Crystal	Symmetry	System	Functional	Remark	Result
MgCd2SeTe2	No. 8	+3% uniaxial strain along [010], other dimensions held	DFT (PBEsol)	-	⟨dNN⟩ 2.694 Å; smallest first-neighbour distance of magnesium 2.582 Å; distance from Mg to its farthest first-shell neighbor 2.816 Å
ScVC2	R-3m	-	PET-MAD-S 1.6 (machine-learned potential)	-	E_form -0.64 eV per atom
tantalum(IV) sulfide (TaS2)	-	sheet	r2SCAN meta-GGA	-	electron work function 5.12 eV
PbZnSe2	R-3m	-2.4% biaxial strain in the (0001) plane	SevenNet-l3i5 (machine-learned potential)	without LO-TO splitting	ω_max(Γ) 150 cm⁻¹